First-principles data

DFT (PBEsol) predicts that the (100) surface of TiCo in Pnma (7.8 Å film) has a density of electronic states g(E) within roughly 0.2 eV on either side of the Fermi level of 0.908 states/eV per atom.
r2SCAN meta-GGA gives a neutral Cu interstitial in Pt5SSe4Te5 in P3m1 (45-atom cell, from the pure elements) (remark: doubtful: it includes the strain energy of another functional's geometry) a ΔE_f of 1.03 eV.
DFT (PBEsol) predicts that a neutral O interstitial in La7YCo3 in P3 (33-atom cell) has a maximum host-atom displacement Δr_max of 0.739 angstrom.
PBEsol+DMFT predicts that MnNiSn(11-20) surface in #194 (film 8.6 angstroms in thickness) has a largest lasting magnetic moment of any d shell in the paramagnetic regime of 3.759 μB and a maximum short-time (τ = 0) d-shell moment of 3.860 μB.